compound, system, functional, remark, ¹⁷O quadrupole coupling C_Q (eQV_zz/h) [MHz]
"a-InGaZnO4 (low density, 5.24 g/cc)", "O atom (bonded to 2 Ga and 2 Zn at 1.87 to 2.27 Å), pristine, quenched model 6", r2SCAN with semicore states, such values missed their lab check; a learned potential made the glass, 4.58